Formula; Symmetry; System; Theory; Calculated energy band gap [eV]
B₂H₁₄N₂Ra; No. 30; -; r2SCAN+rVV10; 5.8
LaY₀.₅In₀.₅O₃; No. 62; random substitutional alloy; HSE; 5.2
tetragonal S₂Si; -; -; r²SCAN; 3.5
CdClI₂Rb; No. 11; -; r2SCAN+rVV10; 3.3
V₀.₂₅Pd₀.₇₅F₃; No. 15; random substitutional alloy; HSE; 1.2
BiInS₂Se; No. 11; -; r2SCAN+rVV10; 1.5
Ge₂Lu₂O₇; No. 92; -; r²SCAN; 4.4
(Ga₀.₁₀₄Al₀.₈₉₆)₂O₃; No. 12; random substitutional alloy; HSE; 6.2